{"compound": "Si(100) 2×1 with both atoms of every dimer bearing one I", "system": "etch step (*Si)2(*SiI)SiI + F(g) → (*Si)2SiIF + *SiI• (F• breaking the Si-Si dimer bond), 1.18 nm² cell", "method": "r2SCAN+rVV10", "remark": "includes the strain of a crowded layer", "new Si–F bond length in the product [angstrom]": 1.62}
{"compound": "Mo2C", "space_group": "Pbcn", "system": "ζ-Fe2N-type structure, axes a < c < b, in tension along [100], other stresses relaxed", "method": "r2SCAN", "lowest phonon frequency at 12.5% tensile strain (small-supercell wavevectors, translational modes excluded, negative if imaginary) [THz]": 2.39}
{"compound": "alpha-Al2O3", "space_group": "R-3c", "system": "pair made of Ge incorporated on the Al sublattice and Ga incorporated on the Al sublattice, charge 0, spin 1/2, about C3 symmetry, nucleus: O with 4 Al at 1.84 to 1.99 Å, 4.19 Å from the atom with the most spin, mean of 3 alike", "method": "r2SCAN on HSE06 geometries", "remark": "this charge is never the stable one", "e²qQ/h for ¹⁷O [MHz]": 2.09, "net spin within the atom's Voronoi cell [electrons]": 0.005}
{"compound": "the reaction Ir(acac)3(g) + 3/2 SiH4(g) → Ir(s) + 3/2 SiH3OC(CH3)(CHC(CH3)(O))(g) + 3 C2H4(g) + 3/2 CO2(g)", "system": "acac: acetylacetonate", "method": "ωB97M(2) with measured sublimation enthalpies", "remark": "the same calculation in ωB97M-V missed its lab check", "reaction enthalpy ΔH at T = 298 K [eV]": 0.82}
{"compound": "dangling bond of Si3≡Si• type near the Si(001)/HfSiO4 interface", "system": "0.5 Å into the Si from interface 2, the lower (001) face of Si against HfSiO4, total charge 0, reaction: Si• + HCl → Si-Cl + H", "method": "LC-ωPBE", "remark": "one path at one site in one model; the released atom ends up bonded, not free; not checked against measurements", "reaction energy (negative = exothermic) [eV]": -1.55}
{"compound": "near-interface Ga dangling bond (N3 backbonds) + SH, Si3N4 on polar GaN", "system": "0.6 Å into the GaN from interface 1, the Ga face, (0001), of GaN against Si3N4", "method": "HSE06", "remark": "one site in one model; the site was built around H, so may be tight; a lower structure may be missing; the passivant also bonds to other atoms; a nearby site is lower; a lower state of another sort isn't counted; the defect moves or rebonds away from this site; its depth differs with its charge; not checked against measurements", "binding energy with respect to a gas-phase SH radical, positive when bound, with charge q = 0 before and after [eV]": 2.45, "E_bind (gas-phase SH radical reference, >0 = bound), E_F at midgap of GaN [eV]": 1.40}
{"compound": "binding of C4H6O6 to aqueous [TeO(OH)5]⁻, giving [Te(C4H3O6)(OH)4]⁻ with release of 2 H2O", "system": "ligand, in any protonation state: L-tartrate", "method": "ωB97M-V/SMD//B3LYP-D4 with 12 explicit outer waters", "remark": "not checked against measurements, and ωB97M-V/SMD's mean absolute error on binding constants is 2.5 log units", "log_10 K (25 °C)": 4.8, "standard Gibbs energy of reaction (Δ_rG°) at 25 °C [kJ mol⁻¹]": -27.3}
{"compound": "vacuum-separated HfO2 (101) slab containing 8 cation planes and constructed from the tetragonal structure (space group P42/nmc)", "system": "indexed on a 3.6 × 3.6 × 5.2 Å cell, with 4 × (O replaced by 2 F) on each face per 45 Å² cell", "method": "PBEsol on r2SCAN+rVV10 geometries", "remark": "not checked against measurements; it may have no barrier to the lower form; only metastable", "surface energy σ (mean of both faces, relative to the crystal and free HF and H2O at 0 K) [J m-2]": -0.86, "relative energy ΔE with the bulk m-phase (P21/c) and isolated HF and H2O at 0 K as reference states [meV per cation]": -15.7, "absolute value of the vacuum-level discontinuity across the film [eV]": 0.04}
{"compound": "amorphous In-Ga oxide (In:Ga = 2:1)", "system": "O atom (bonded to 3 In and 1 Ga; 2.51 Å from the defect) at an O vacancy holding one H (charge +1; as H on metal; the missing O was bonded to 3 In and 1 Ga; nearest metals In at 2.2 Å, In at 2.2 Å, In at 2.2 Å, Ga at 2.3 Å and Ga at 4.0 Å)", "method": "r2SCAN", "remark": "such values missed their lab check; a learned potential made the glass", "¹⁷O QCC (C_Q) [MHz]": 3.11, "asymmetry parameter η of the electric field gradient tensor": 0.81}
{"compound": "amorphous InGaZnO_x (In/Ga/Zn molar ratio 2/1/1)", "system": "In atom (bonded to 4 O; to 5 O without the defect; 2.12 Å from the defect) at an O vacancy (charge 0; the missing O was bonded to 3 In and 1 Zn; nearest metals Zn at 1.5 Å, In at 2.1 Å, In at 2.1 Å, In at 2.6 Å and In at 3.5 Å)", "method": "LAK on r2SCAN geometries", "remark": "such values missed their lab check, which had only other elements; a learned potential made the glass; it may ionize in a larger cell", "QCC C_Q for In-115 [MHz]": 231}
{"compound": "pristine (100) facet of Cu", "system": "ordered monolayer of the carboxylic acid C13H10O2 (R-COOH → RCOO* + ½ H2, R = biphenyl-4-yl), 5.26 molecules per nm², 2 per cell", "method": "optB88-vdW on rev-vdW-DF2 geometries", "remark": "this kind of calculation missed its lab check; such changes were mostly too negative; noisy by about 0.05 eV", "overlayer-induced change in work function ΔW [eV]": -1.29}
{"compound": "Al3Ir", "space_group": "P63/mmc", "system": "free-standing 0.6 nm diameter [2-1-10] nanowire, 8 atoms per repeat, as Al6Ir2", "method": "r2SCAN", "remark": "this method missed its lab check on elements' work functions", "work function [eV]": 4.25}